PBEsol+DMFT at 600 K run on MgNiO(BO₃) (space group Pnma) finished: magnetic ions' share of the states at the poorer edge of that gap = 0.00 %
PBEsol+DMFT at 600 K run on Fe₅O₈ (space group P1̄), double counting: following, bands: pbesol, kelvin: 600 finished: magnetic ions' share of the states at the poorer edge of that gap = 13 %
PBEsol+DMFT at 600 K run on MgCoO3 (space group P-1), double counting: following, bands: pbesol, kelvin: 600 finished: magnetic ions' share of the states at the poorer edge of that gap = 0.00 %
PBEsol+DMFT at 600 K run on CaLaCoRuO₆ (space group P2₁), double counting: following, kelvin: 600 finished: magnetic ions' share of the states at the poorer edge of that gap = 37 %
PBEsol+DMFT at 600 K run on CsNiO₂ (space group C2/m), double counting: following, bands: pbesol, kelvin: 600 finished: magnetic ions' share of the states at the poorer edge of that gap = 52 %
PBEsol+DMFT at 600 K run on SrNi2O4 (space group P-1), double counting: following, kelvin: 600 finished: magnetic ions' share of the states at the poorer edge of that gap = 49 %
PBEsol+DMFT at 600 K run on ZnNi₂O₄ (space group I4₁/amd), double counting: following, bands: pbesol, kelvin: 600 finished: magnetic ions' share of the states at the poorer edge of that gap = 0.00 %
PBEsol+DMFT at 600 K run on CoIr2O4 (space group Fd-3m), double counting: following, bands: pbesol, kelvin: 600 finished: magnetic ions' share of the states at the poorer edge of that gap = 2 %
r2SCAN+DMFT at 600 K run on Ni3Mo7O20 (space group Cmmm), double counting: following, bands: r2scan, kelvin: 600 finished: magnetic ions' share of the states at the poorer edge of that gap = 0.00 %
PBEsol+DMFT at 600 K run on Cs2MoOCl5 (space group Cmcm), double counting: following, bands: pbesol, kelvin: 600 finished: magnetic ions' share of the states at the poorer edge of that gap = 68 %
PBEsol+DMFT at 600 K run on KNiO2 (space group C2/m), double counting: following, kelvin: 600 finished: magnetic ions' share of the states at the poorer edge of that gap = 49 %
PBEsol+DMFT at 600 K run on MnTi₂O₄ (space group P4₁), double counting: following, bands: pbesol, kelvin: 600 finished: magnetic ions' share of the states at the poorer edge of that gap = 0.00 %
PBEsol+DMFT at 600 K run on La₃PdInS₇ (space group P6₃), double counting: following, bands: pbesol, kelvin: 600 finished: magnetic ions' share of the states at the poorer edge of that gap = 0.00 %
PBEsol+DMFT at 600 K run on Ni₂BO₄ (space group Pnma), double counting: following, bands: pbesol, kelvin: 600 finished: magnetic ions' share of the states at the poorer edge of that gap = 45 %